Computed values

rVV10 run on tetragonal Ag2WTe4 (No. 121) finished: electron effective mass = 0.59 m₀
r²SCAN+D3(BJ) run on Bi3Sb3WO12 (R3) finished: static ε_r = 30
HSE06 run on ScZrRuCo (P4mm), -2.4% biaxial strain in the (100) plane finished: volume per atom = 16 Å³ per atom
HSE06 run on cubic CsRbV2N4 (No. 216), +1% uniaxial strain along [110] finished: calculated min. direct gap = 1.288 eV, elastic strain energy = 0.726 meV/atom, uniaxial stress (+ tensile, − compressive) = 1.339 GPa
PET-OMAD-S (machine-learned potential) run on orthorhombic RbNbS3 (No. 38) finished: ΔH_f = -1.0 eV/atom
r2SCAN run on monoclinic Cs2NaTaTe3Se (No. 8) finished: average nearest-neighbor distance for selenium atoms = 2.383 Å, average nearest-neighbor distance for tellurium atoms = 2.633 Å
PBEsol run on tetragonal Ba2Ca2As2O (No. 139) finished: volume per atom = 26 Å³ per atom
HSE12s+SOC run on W3S8O (Cmmm) finished: calculated band gap E_g = 0.0 eV
r2SCAN run on ZnZrTa (Cmme) (remark: doubtful) finished: average DOS within approximately ±0.2 eV of the Fermi level = 0.881 states/eV per atom, ħω_p (directional average) = 4.623 eV, mean ρ_0 × λ over crystal directions = 12.40 10⁻¹⁶ Ω m²
r²SCAN+D3(BJ)-ATM run on monoclinic Li2Al2Se3Te (No. 5) finished: electron effective mass = 0.37 m₀
r2SCAN run on rhombohedral ZnTe (No. 160) finished: static ε_r = 10; vs experimental value: ZnTe (cubic, F-43m): static permittivity = 10.4 (300 K)
HSE12s run on trigonal CaCo2O6 (No. 162), +2.25% uniaxial strain along [11-20] finished: net magnetic moment μ = 0.4 μ_B/atom
r2SCAN run on YGa3N4 (R3m) finished: ΔH_f = -0.7 eV/atom
r2SCAN run on rhombohedral Na2SnGeCl6 (No. 146), on the lattice of Na2SnGeBr6 (remark: without LO-TO splitting) finished: highest optical phonon frequency at Γ = 307 cm⁻¹
PBEsol run on ScRhCuAu (Pmmm), on the lattice of ScRhPtAu finished: electron-phonon coupling strength λ = 0.098, mean free path of electrons at 300 K = 32.82 nm
AM05 run on A15 Fe finished: average DOS within approximately ±0.2 eV of the Fermi level = 1.161 states/eV per atom, spin polarization ratio near the Fermi energy = -20.27 %, largest single-site spin moment (m_max) = 2.419 μ_B; vs experimental value: Fe (γ, Fm-3m): ordered moment = 0.7 μB (for Fe, neutron diffraction)
r2SCAN run on Gd2Co2Si5Ge (Amm2) (remark: without LO-TO splitting) finished: highest optical phonon frequency at Γ = 422 cm⁻¹
PBEsol run on hexagonal ScAgO2 (No. 194), -0.5% biaxial strain in the (0001) plane finished: electron effective mass = 0.58 m₀
PET-OMat-S (machine-learned potential) run on monoclinic CdHg2ZnS4 (No. 8), -0.5% uniaxial strain along [100] finished: lowest optical phonon frequency at Γ (imaginary shown as negative) = 24.01 cm⁻¹
r2SCAN run on tetragonal YNi2Si2 (No. 139), +1% biaxial strain in the (110) plane finished: lowest optical phonon frequency at Γ (imaginary shown as negative) = 136.3 cm⁻¹
MACE-MPA-0 (machine-learned potential) run on cubic NbFe2In (No. 225), +2% biaxial strain in the (110) plane, other dimensions held finished: lowest optical phonon frequency at Γ (imaginary shown as negative) = 144.6 cm⁻¹
PET-OMAD-S+D3(BJ) (machine-learned potential) run on Ca3CdO4 (Pmmm), -1% biaxial strain in the (001) plane finished: volume per atom = 13 Å³ per atom
rSCAN run on trigonal TlIrTe2 (No. 164), on the lattice of KIrTe2 finished: average DOS within approximately ±0.2 eV of the Fermi level = 0.200 states/eV per atom, average electron speed at the Fermi level = 4.085 10⁵ m/s
SevenNet-l3i5 (machine-learned potential) run on MgCu2Zn2O5 (R3m) finished: bulk elastic modulus = 116 GPa
HSE06 run on orthorhombic InB4N5 (No. 44) finished: calculated min. direct gap = 3.617 eV, hole conductivity effective mass (directional harmonic mean) = 0.983 m₀
HSE06 run on hexagonal V3CrB8 (No. 191) finished: average DOS within approximately ±0.4 eV of the Fermi level = 0.240 states/eV per atom, spin polarization ratio near the Fermi energy = 7.76 %, largest single-site spin moment (m_max) = 2.572 μ_B, energy relative to the composition-weighted average of VB2 and CrB2 in their P6/mmm forms = 5.357 meV/atom
optB88-vdW run on orthorhombic Mg4SnSe5 (No. 71) finished: calculated band gap E_g = 0.7 eV
rSCAN run on hexagonal Mg2CdBN3 (No. 194) finished: volume per atom = 14 Å³ per atom
PBEsol+DMFT run on tetragonal ScHfTi2Sb2 (No. 107) finished: largest persistent d-electron local moment in the paramagnet = 0.351 μ_B, maximum short-time (τ = 0) d-shell moment = 1.693 μ_B, quasiparticle mass renormalization = 1.281
PBEsol run on cubic Rb2RuBr6 (No. 225) finished: bulk elastic modulus = 14 GPa
r2SCAN run on cubic ScTiW4 (No. 216), on the lattice of ScTiFe4 finished: average DOS within approximately ±0.2 eV of the Fermi level = 0.488 states/eV per atom
LDA run on monoclinic Ba2HgO2Cl2 (No. 12) finished: volume per atom = 23 Å³ per atom